Compound  System  Functional  Remark  Result
silanol-terminated alpha-cristobalite SiO2 (101) surface, 4.9 OH nm⁻², all single silanols  etch step (*CH2)2(*O)SiF + H(g) → (*CH2)(*O)SiHF + *CH2• (H• breaking the Si-C back bond, from the Si side; CH2 in place of two of the site's O neighbours), simulation cell with a 1.63 nm² cross-section parallel to the surface  transition-state theory on HSE06-D3(BJ)//r²SCAN+rVV10  this method missed its lab check on barriers; semilocal DFT tends to lower or remove radicals' barriers  log10 of the rate per empty site in s⁻¹ for gas-phase reactant at 1 Torr crossing the barrier at 25 °C -9.7; log10 of the rate per empty site in s⁻¹ for gas-phase reactant at 1 Torr crossing the barrier at 250 °C -3.6; log10 of the rate per empty site in s⁻¹ for gas-phase reactant at 1 Torr crossing the barrier at 600 °C -0.4
Cl-terminated Si(100)-(2×1), one Cl per dimer atom  etch step (*Si)2(*SiCl)Si• + CH3Cl(g) → (*Si)2(*SiCl)SiCl + CH3(g) (the dangling bond taking Cl from CH3Cl), simulation cell with a 1.18 nm² cross-section parallel to the surface  transition-state theory on HSE06-D3(BJ)//r²SCAN+rVV10 with a ωB97M-V cluster correction  r2SCAN+rVV10 missed its lab check on barriers; semilocal DFT tends to lower or remove radicals' barriers  log10 of the rate per empty site in s⁻¹ for gas-phase reactant at 1 Torr crossing the barrier at 25 °C -1.7; log10 of the rate per empty site in s⁻¹ for gas-phase reactant at 1 Torr crossing the barrier at 250 °C 0.3; log10 of the rate per empty site in s⁻¹ for gas-phase reactant at 1 Torr crossing the barrier at 600 °C 1.6; log10(k/s⁻¹) from the adsorbed state at 25 °C 3.9; log10(k/s⁻¹) from the adsorbed state at 250 °C 7.5; log10(k/s⁻¹) from the adsorbed state at 600 °C 9.5